{"formula": "silicon", "case": "Au on a lattice site complexed with Ga on a lattice site, charge -1, spin 1/2, about Cs symmetry, nucleus: Au with 3 Si at 2.36 to 2.39 Å and 1 Ga at 2.65 Å, part of the defect, 2.39 Å from the atom with the most spin", "xc": "HSE06", "net unpaired spin inside the atomic Voronoi polyhedron [electrons]": 0.184, "l = 0 projected spin population in the atom's PAW sphere [electrons]": -0.003, "p-orbital spin population in the atom's PAW sphere [electrons]": 0.083, "atomic d spin population ρ_d (PAW sphere) [electrons]": 0.046}